Calculated properties

formula & space group & method & vibrational free energy at 50 K [meV per atom] & vibrational free energy at 100 K [meV per atom] & vibrational free energy at 200 K [meV per atom] & vibrational free energy at 298 K [meV per atom] & vibrational free energy at 600 K [meV per atom] & vibrational free energy at 1000 K [meV per atom] \\
\hline
Ga4As3N & P-43m & DFT (r2SCAN) & 40 & 37 & 21 & -4 & -124 & -341 \\